Calculated properties

When the (110) surface of La4YAu5 (P4/mmm) (7.8 Å film) is calculated with r2SCAN, the mean distance to the nearest neighbour is 3.093 Å, the distance between the film's outermost nuclei is 5.385 Å and the shortest distance between two atoms is 2.918 Å.

We ran r2SCAN on a (0001)-oriented surface of hexagonal Ag₃Sn (P6₃/mmc, hexagonal) (film 9.5 angstroms in thickness) and found that its mean distance to the nearest neighbour is 2.930 Å, its distance between the film's outermost nuclei is 7.307 Å and its shortest distance between two atoms is 2.913 Å.

We ran r2SCAN on the (11-20) surface of Ni2CuAl5 (R3m) (4.2 Å film) and found that its mean distance to the nearest neighbour is 2.456 Å, its distance between the film's outermost nuclei is 2.911 Å and its shortest distance between two atoms is 2.324 Å.

When a (110) film of Ca3Pd2Au (about 7 Å thick, with Cu for the outermost Au) is calculated with PBEsol, the mean distance to the nearest neighbour is 2.925 Å, the height between the outermost atoms is 5.014 Å and the distance from a replaced site to the nearest atom of the rest of the film is 2.880 Å.

We ran r2SCAN on a (010)-oriented surface of orthorhombic Sc₆IrCo₅ (Cmmm, orthorhombic) (film 13.1 angstroms in thickness) and found that its mean distance to the nearest neighbour is 2.676 Å, its distance between the film's outermost nuclei is 11.13 Å and its shortest distance between two atoms is 2.630 Å.

When a (010)-oriented surface of monoclinic Sr₂ScBiO₆ (P2₁/c, monoclinic) (film 5.8 angstroms in thickness) is calculated with HSE06, the mean distance to the nearest neighbour is 2.074 Å, the distance between the film's outermost nuclei is 5.042 Å and the shortest distance between two atoms is 1.893 Å.

We ran r2SCAN on a (100)-oriented surface of tetragonal Mg₂YAu₂ (I4/mmm, tetragonal) (film 6.1 angstroms in thickness) and found that its mean distance to the nearest neighbour is 2.758 Å, its distance between the film's outermost nuclei is 4.493 Å and its shortest distance between two atoms is 2.632 Å.

We ran r2SCAN on a (110)-oriented surface of orthorhombic TaIrSi (Pnma, orthorhombic) (film 4.9 angstroms in thickness) and found that its mean distance to the nearest neighbour is 2.437 Å, its distance between the film's outermost nuclei is 3.703 Å and its shortest distance between two atoms is 2.362 Å.

When a (110)-oriented surface of orthorhombic CoCrO₄ (cobalt(II) chromate) (Cmcm, orthorhombic) (film 4.5 angstroms in thickness) is calculated with HSE06, the mean distance to the nearest neighbour is 1.703 Å, the distance between the film's outermost nuclei is 3.211 Å and the shortest distance between two atoms is 1.587 Å.

When a (100)-oriented surface of tetragonal ZrTi₂C₃ (I4/mmm, tetragonal) (film 9.4 angstroms in thickness) is calculated with r2SCAN, the mean distance to the nearest neighbour is 2.122 Å, the distance between the film's outermost nuclei is 7.992 Å and the shortest distance between two atoms is 2.047 Å.

We ran r2SCAN on a (110)-oriented surface of tetragonal Hf₂MnIr (P4/mmm, tetragonal) (film 6.7 angstroms in thickness) and found that its mean distance to the nearest neighbour is 2.716 Å, its distance between the film's outermost nuclei is 4.810 Å and its shortest distance between two atoms is 2.671 Å.

When a (100)-oriented surface of tetragonal MgAl₂GeN₄ (I-42m, tetragonal) (film 4.5 angstroms in thickness) is calculated with r2SCAN, the mean distance to the nearest neighbour is 1.827 Å, the distance between the film's outermost nuclei is 4.313 Å and the shortest distance between two atoms is 1.757 Å.